Simulation summary

Formula  Symmetry  Functional  Shear modulus G [GPa]  Young's modulus E [GPa]  experimental value
cubic Li3Tl  Fm-3m  r2SCAN  15  37  -
Hf  Fm-3m  r2SCAN  49  128  Hf (P63/mmc): Young's modulus = 137 GPa (polycrystal, 298 K); Hf (hcp, P63/mmc): shear modulus = 55.8 GPa
CaSc2Te4  Pnma  r2SCAN  24  61  -
orthorhombic Ti3ZnN  Cmcm  r2SCAN  106  262  -
orthorhombic Sc6Fe2Pb  Immm  PBEsol  40  103  -
Cd5SeS4  R3m  r2SCAN  17  46  -
NaNiSbO4  P2/c  r2SCAN  45  114  -
orthorhombic CuGe  Imma  r2SCAN  44  116  -
cubic Zn3BeSe4  P-43m  r2SCAN  35  89  -
hexagonal LuZr  P-6m2  r2SCAN  43  107  -
tetragonal Rh3Ir  I4/mmm  r2SCAN  182  457  -
cubic Ni3FeSe4  P-43m  r2SCAN  20  52  -
hexagonal Sc3Ni2In4  P-6  r2SCAN  56  140  -
ZnTe  -  r2SCAN  25  65  shear modulus = 23 GPa (polycrystal, 298 K), Young's modulus = 61.3 GPa (bulk sample, nanoindentation)
tetragonal Ti2Si  I4/mcm  r2SCAN  109  264  -
orthorhombic HfPtZn2  Cmcm  r2SCAN  54  143  -
orthorhombic Ni2As  Cmc2_1  r2SCAN  57  154  -
perovskite GdGaO3  -  r2SCAN  91  235  -
zincblende CdSe  -  r²SCAN+rVV10  14  40  CdSe (F-43m): Young's modulus = 53 GPa (film, on GaSb (211)B substrate, nanoindentation); CdSe (P63mc): shear modulus = 15.3 GPa
orthorhombic InGa2N3  Cmc2_1  r2SCAN  90  232  -
Y7Rh3  P63mc  r2SCAN  23  60  -
CaC2-type BaO2  -  r2SCAN  40  102  -
delta-TaN  -  r2SCAN  120  324  TaN (hcp): Young's modulus = 575.6 GPa
rhombohedral ordered Hf0.75Ti0.25N  R-3m  r2SCAN  175  433  -
tetragonal Zn2GeS4  I-4  r2SCAN  31  77  -
hexagonal HfMnGe  P-62m  r2SCAN  83  203  -
hexagonal ZrRhGa  P-62m  r2SCAN  56  150  -
orthorhombic Ba2Ga3Ge  Fmmm  r2SCAN  38  88  -
monoclinic HfTa2Se6  C2/m  r²SCAN+rVV10  28  68  -
orthorhombic CaCu6Ge2  Cmcm  r2SCAN  30  81  -
NiAs-type TiSb  P6_3/mmc  r2SCAN  48  122  -
monoclinic BiScO3  C2/c  r2SCAN  62  153  -